First-principles data

At the DFT-r2SCAN level, a Pd substitutional on Ru in SrRu2P2 (I4/mmm, No. 139) (1 in every 10 substituted) shows a substitutional energy of 0.40 eV.
According to DFT-r2SCAN, a Na substitutional on Au (next to 10 Au and 2 Sn) in zeta′-Au5Sn (1 in every 20 substituted) has a substitutional energy of -0.84 eV.
According to SOGGA11, Li substituting for Pb (site 1 of 3) in Pb3CdSn2Se6 (P1) (1 in 6) (remark: doubtful: it includes the strain energy of another functional's geometry) has a substitutional energy of -0.63 eV.
At the r2SCAN+rVV10 level, Ti substituting for W in WRh3 (P63/mmc) (1 in 6) shows a substitutional energy of -1.87 eV.
According to mBEEF, a Mo substitutional on Sn in rutile SnO2 (P42/mnm, No. 136) (1 in every 8 substituted) (remark: doubtful: it includes the strain energy of another functional's geometry) has a substitutional energy of -0.06 eV.
At the LDA+SOC level, a Zr substitutional on U in UReB3 (P63/mmc, No. 194) (1 in every 6 substituted) shows a substitutional energy of -0.11 eV.
According to vdW-DF2, a W substitutional on Pb in rock-salt PbS (1 in every 16 substituted) has a substitutional energy of 3.53 eV.
According to DFT (LDA), a Zn substitutional on Ga (next to 4 As) in ordered GaAs0.8Sb0.2 (I-4, No. 82) (1 in every 20 substituted) (remark: doubtful: it includes the strain energy of another functional's geometry) has a substitutional energy of 0.47 eV.
At the SG4 level, Ti substituting for Zr in Sc3ZrGe2C2 (P3m1) (1 in 4) shows a substitutional energy of 0.08 eV.
At the DFT-PBEsol level, a Co substitutional on Al in LiAlTe2 (I-42d, No. 122) (1 in every 10 substituted) shows a substitutional energy of 2.60 eV.
According to DFT-PBEsol, a Ta substitutional on Sn in stannite Cu2CdSnSe4 (I-42m, No. 121) (1 in every 4 substituted) has a substitutional energy of 0.36 eV.
At the HSE06+D3(BJ) level, a Zr substitutional on Sc in ScSCl (Pmmn, No. 59) (1 in every 8 substituted) (remark: doubtful: it includes the strain energy of another functional's geometry) shows a substitutional energy of 1.84 eV.
According to DFT-HSE06, an As substitutional on O (3-fold site) in HfNb3O6 (R-3, No. 148) (1 in every 24 substituted) (remark: doubtful: two programs disagree under PBEsol) has a substitutional energy of 7.06 eV.
According to DFT-PBEsol, an I substitutional on Te in Fr2ZnTe2 (C2/c, No. 15) (1 in every 12 substituted) (remark: doubtful) has a substitutional energy of 0.26 eV.
According to r2SCAN+SOC, Sc substituting for Ca in SrCaGaSi (Amm2) (1 in 7) (remark: doubtful: it includes the strain energy of another functional's geometry) has a substitutional energy of 0.24 eV.
At the revTPSS level, a P substitutional on As in SC16 GaAs (1 in every 16 substituted) (remark: doubtful: it includes the strain energy of another functional's geometry) shows a substitutional energy of -0.05 eV.
At the DFT-HSE06 level, a Se substitutional on S (next to 1 Ag, 2 Y and 1 Zr) in YAgZrS4 (Imma, No. 74) (1 in every 16 substituted) (remark: doubtful: it includes the strain energy of another functional's geometry) shows a substitutional energy of 0.32 eV.
At the DFT (LDA) level, a Sc substitutional on Ba (20-fold site) in orthorhombic Ba2SiO4 (1 in every 8 substituted) (remark: doubtful: it includes the strain energy of another functional's geometry) shows a substitutional energy of 2.30 eV.
At the mBEEF level, a Cd substitutional on Mg in double perovskite MgLa2GeO6 (1 in every 4 substituted) (remark: doubtful: it includes the strain energy of another functional's geometry) shows a substitutional energy of 4.67 eV.
At the r2SCAN+D3(BJ) level, a Sb substitutional on P in BaSiP2O8 (C2/m, No. 12) (1 in every 8 substituted) (remark: doubtful: the cell isn't fully relaxed) shows a substitutional energy of 5.71 eV.
At the PET-MAD-S 1.6 (machine-learned potential) level, a Se substitutional on S in Sc3Te2S2 (P-1, No. 2) (1 in every 10 substituted) shows a substitutional energy of 0.46 eV.
According to DFT-r2SCAN, a S substitutional on Se (5-fold site) in KZrSe2F (P21/m, No. 11) (1 in every 16 substituted) has a substitutional energy of -0.33 eV.
According to SevenNet-0 (machine-learned potential), Br substituting for O (6-fold site) in tetragonal SrHfO3 (I4/mcm) (1 in 18) has a substitutional energy of 5.75 eV.
At the r2SCAN+D3(BJ) level, N substituting for O in CaCuO2 (P4/mmm) (1 in 16) shows a substitutional energy of 4.62 eV.
At the DFT-HSE06 level, a S substitutional on P in Na2PSe3 (Cmce, No. 64) (1 in every 4 substituted) (remark: doubtful: it includes the strain energy of another functional's geometry) shows a substitutional energy of 2.87 eV.
According to DFT-PBEsol, a Li substitutional on Zn (site 3 of 5) in CdZn5S3Se3 (Cm, No. 8) (1 in every 15 substituted) has a substitutional energy of 0.21 eV.
According to r2SCAN+rVV10, Pb substituting for Zn in ZnAl2O4 spinel (Fd-3m) (1 in 4) (remark: doubtful: it includes the strain energy of another functional's geometry) has a substitutional energy of 4.10 eV.
At the MACE-MPA-0 (machine-learned potential) level, a Pt substitutional on Ir in Ba2LuIrO6 (Fm-3m, No. 225) (1 in every 4 substituted) shows a substitutional energy of 0.79 eV.
According to DFT-r2SCAN, Mg substituting for Pt in Pt (Fm-3m) (1 in 27) has a substitutional energy of -2.72 eV.
At the DFT-HSE06 level, a Mo substitutional on Ti in D019 Ti3In (1 in every 18 substituted) shows a substitutional energy of 0.23 eV.
According to MACE-MPA-0 (machine-learned potential), Re substituting for Mo (site 3 of 4) in Nb3Mo13 (Pm-3m) (1 in 26) has a substitutional energy of 0.05 eV.
According to optPBE-vdW, Al substituting for Zn in Ca3Ni2Zn2Sb4 (P-3m1) (1 in 6) (remark: doubtful: it includes the strain energy of another functional's geometry) has a substitutional energy of -0.21 eV.